Simulation summary

orthorhombic OsP2(101)/orthorhombic FeP2(101) heterointerface / r2SCAN+rVV10 with HSE06 band edges / valence offset (film less substrate) 0.459 eV / conduction offset (film less substrate) 0.221 eV
R3m InSe(0001) on P63/mmc MoTe2(0001) / r2SCAN+rVV10 with HSE06 band edges / valence offset (film less substrate) -0.464 eV / conduction offset (film less substrate) -0.549 eV
hexagonal Co(0001) on tetragonal Sn(100) / r2SCAN+rVV10 / work of separation 2.56 J/m² / shortest distance across 2.51 Å / contact potential 0.969 eV
1L MoS2/Pt3Sn(111) interface / r2SCAN+rVV10 with HSE06 band edges (remark: this method failed a lab check: a barrier's change between two contacts, against spectra) / electron barrier 0.658 eV / hole barrier 1.42 eV
fcc Au(111) on top of trigonal Tm2O2S(0001) / r2SCAN+rVV10 with HSE06 band edges (remark: this method failed a lab check: a barrier's change between two metals on one substrate; 4f levels left out) / electron barrier 2.83 eV / hole barrier 1.31 eV
R-3m Sr2NI(0001) on R-3c Al2O3(0001) / r2SCAN+rVV10 / work of separation 0.269 J/m² / shortest distance across 2.93 Å / interface dipole -1.01 eV
Al3Os on an a-HfO2 substrate / r2SCAN with HSE06 band edges (remark: a learned potential made the glass; doubtful) / hole barrier 4.33 eV
VB (No. 62), partner: MgO(001), face: (0 0 1) / r2SCAN+rVV10 / work of adhesion to MgO(001) by r2SCAN+rVV10 2.04 J/m²
HfTiN2 (No. 123) / r2SCAN / magnetic moment 0.00 μB per atom
β-Al0.5In0.25Ga1.25O3/β-Al0.5In0.5GaO3 on β-Ga2O3(010) / a dielectric-dependent hybrid with spin–orbit coupling / electron barrier from the first layer into the second -0.346 eV / calculated first layer's gap 5.17 eV / calculated second layer's gap 4.69 eV
Pm-3m YPt3(110) on I-42d CuPN2(110), fit 2 / r2SCAN+rVV10 (remark: this method failed a lab check: work of separation) / work of separation 2.65 J/m²
bcc Na(110) on trigonal CaZn2As2(0001) / r2SCAN+rVV10 / shortest distance across 2.90 Å / interface dipole -0.931 eV